DFT results

## ZnF2(110) plus one ZnF2 unit, ligand transfer F* + AlCl(CH3)2 → CH3* + AlFCl(CH3), which hands CH3 to the added Zn atom (originally bonded to 5 F), 1.65 nm² supercell
RPBE//r²SCAN+rVV10 results
remark: r2SCAN+rVV10 missed its lab check on barriers; a higher saddle may lie on the way; a more strongly bound state lies off this path; a surface atom is also pulled from its site
overall barrier height with desorption, max(Ej − Ei) for state j after state i: 0.53 eV

## hydroxylated α-Al2O3(0001) (15.3 bridging OH nm⁻²), reaction O-H* + Al(acac)3 → O-Al(acac)2* + Hacac (first ligand exchange), cell area 1.37 nm²
HSE06-D3(BJ)//r²SCAN+rVV10 results
remark: r2SCAN+rVV10 missed its lab check on barriers; a higher saddle may lie on the way; other bonds change too
overall kinetic barrier (largest E_later − E_earlier over all pairs of states, counting desorption): 1.40 eV

## (0001) face of 4H-SiC with one hydrogen atom bonded to every surface silicon atom, etch step (*C)3Si• + ClF3(g) → (*C)3SiF + ClF2(g) (the dangling bond taking F from ClF3), cell area 0.98 nm²
rev-vdW-DF2//r²SCAN+rVV10 results
remark: r2SCAN+rVV10 missed its lab check on barriers; a state is metallic, and so sensitive to the k-mesh; a structure isn't fully relaxed; no saddle was found; on the hexagonally stacked one of this polytype's two terraces; semilocal DFT tends to lower or remove radicals' barriers
overall barrier height (greatest energy of any state above any preceding one, desorption steps included): 0.41 eV

## O penetration into Cu(111), O overlayer of areal density 5.9 nm⁻² (3 atoms per cell), most weakly held atom penetrating from its optimal site no more than 2.15 Å beneath the surface to its optimal site 2.15 to 4.3 Å beneath it, remainder left adsorbed
BEEF-vdW on rescaled rev-vdW-DF2 geometries results
remark: not checked against measurements; a host atom moved far off its site; the saddle leads to a state with another adatom moved
overall activation energy (no ZPE): 0.93 eV

## InF3 surface with (01-12) orientation, ligand transfer F* + HCl → Cl* + HF, which hands Cl to a top In atom (originally bonded to 6 F), 1.17 nm² supercell
ωB97M-V//r²SCAN+rVV10 results
remark: r2SCAN+rVV10 missed its lab check on barriers; a more strongly bound state lies off this path
overall barrier height with desorption, max(Ej − Ei) for state j after state i: 0.60 eV

## Ge(111) with a full layer of H, one on each top Ge atom, etch step (*Ge)SiCl3 + Cl(g) → *Ge• + SiCl4(g) (Cl• breaking the last Si-Ge back bond, from the Si side), 1.25 nm² supercell
r²SCAN+rVV10 results
remark: this method missed its lab check on barriers; its electronic state is in doubt; no saddle was found; semilocal DFT tends to lower or remove radicals' barriers
overall barrier height with desorption, max(Ej − Ei) for state j after state i: 0.26 eV

## O diffusion into the stepped Ru(10-15) surface, θ_O = 14.8 nm⁻² (15 atoms/cell), least-bound adatom, IS: lowest on-surface minimum, FS: lowest subsurface minimum at depth ≤ 2.15 Å, rest of the adlayer still adsorbed
BEEF-vdW on rescaled rev-vdW-DF2 geometries results
remark: not checked against measurements; the highest saddle may be that of a move along the surface
overall activation energy (no ZPE): 2.12 eV

## amorphous InGaZnO4 surface with 6.9 OH nm⁻², etch step *Zn + *OH + HF(g) → *Zn-F + H2O(g) (HF turning OH into H2O, with its F going to Zn), 1.16 nm² supercell
ωB97M-V//r²SCAN+rVV10 results
remark: not checked against measurements; a better way to the gas may need less; one patch of a glass that a learned potential made; the saddle covers only part of the step; the surface is metastable, as it has a lower form
overall barrier height with desorption, max(Ej − Ei) for state j after state i: 1.50 eV

## outward diffusion of N at the Si-terminated MnP-type RhSi(011) surface, axes b < a < c, the most weakly bound atom of an adsorbed layer of 5.1 N atoms/nm² (4 per cell), with the others left on the surface, from its most stable site up to 2.15 Å deep to that on the surface
BEEF-vdW on rescaled rev-vdW-DF2 geometries results
remark: not checked against measurements; the saddle leads to a state with another adatom moved
overall activation energy (no ZPE): 1.04 eV

## LaF3 surface with (0001) orientation, ligand transfer F* + AlCl(CH3)2 → Cl* + AlF(CH3)2, which hands Cl to a top La atom (originally bonded to 9 F; already with 1 Cl in place of as many F), 1.33 nm² supercell
ωB97M-V//r²SCAN+rVV10 results
remark: r2SCAN+rVV10 missed its lab check on barriers; a higher saddle may lie on the way; a lower path may exist; a more strongly bound state lies off this path; other bonds change too; the ligand ends on another atom; the products lie above the transition state; the saddle covers only part of the step; the saddle may be that of another motion
overall barrier height with desorption, max(Ej − Ei) for state j after state i: 1.44 eV

## near-surface P diffusion into the Si-terminated (112) slab of tetragonal MoSi2, P at 1.2 at./nm², from its strongest binding site on the surface to its strongest within 2.15 Å below it
rev-vdW-DF2 results
remark: not checked against measurements; the saddle leads to a state with a displaced host atom
overall activation energy (no ZPE): 4.35 eV
ZPE(TS) − ZPE(IS): -0.01 eV

## (11-20) surface of α-AlF3, ligand transfer F* + SiCl2(CH3)2 → Cl* + SiFCl(CH3)2, which hands Cl to a top Al atom (originally bonded to 5 F), 1.39 nm² supercell
ωB97M-V//r²SCAN+rVV10 results
remark: r2SCAN+rVV10 missed its lab check on barriers; a more strongly bound state lies off this path
overall barrier height with desorption, max(Ej − Ei) for state j after state i: 0.94 eV

## Si(100)-(2×1), with one Cl on each dimer atom, etch step (*Si)SiCl3 + F(g) → *Si• + SiCl3F(g) (F• breaking the last Si-Si back bond; once the site has reacted with 2 Cl2), 1.18 nm² cell
rev-vdW-DF2//r²SCAN+rVV10 results
remark: r2SCAN+rVV10 missed its lab check on barriers; includes the strain of a crowded layer; no saddle was found; semilocal DFT tends to lower or remove radicals' barriers
overall barrier height with desorption, max(Ej − Ei) for state j after state i: 0.29 eV

## inward diffusion of N at the Si-terminated C49-TiSi2(021) surface, axes a < c < b, 1.2 N atoms/nm², from its most stable site on the surface to that up to 2.37 Å deep
BEEF-vdW on rescaled rev-vdW-DF2 geometries results
remark: not checked against measurements; the real surface would probably be partly covered by its own adatoms
overall activation energy (no ZPE): 2.59 eV

## α-cristobalite SiO2(101) surface with 4.9 single silanol groups/nm², reaction O-Al(NMe2)2* + NH3 → O-Al(NH2)(NMe2)* + HNMe2 (co-reactant's ligand exchange; following O-H* + Al(NMe2)3 → O-Al(NMe2)2* + HNMe2; the grafted Al is bonded to one O and one OH of the surface), cell area 1.63 nm²
RPBE//r²SCAN+rVV10 results
remark: r2SCAN+rVV10 missed its lab check on barriers; a higher saddle may lie on the way; the path ends above the lowest product, and the step's own rise may be far lower; the saddle covers only a later part of the step
overall kinetic barrier (largest E_later − E_earlier over all pairs of states, counting desorption): 1.22 eV

## inward transport of atomic oxygen at the NiAl (100) facet terminated by aluminum, θ_O = 10.6 nm⁻² (7 atoms/cell), least-bound adatom, IS: lowest on-surface minimum, FS: lowest subsurface minimum at depth ≤ 2.15 Å, rest of the adlayer still adsorbed
BEEF-vdW on rescaled rev-vdW-DF2 geometries results
remark: not checked against measurements; the layer reconstructs the surface, and other reconstructions may be lower; metastable, as a structure with a displaced host atom lies lower; a whole plane shifted sideways, so it may depend on the slab's size; the saddle leads to a state with a displaced host atom
overall activation energy (no ZPE): 1.61 eV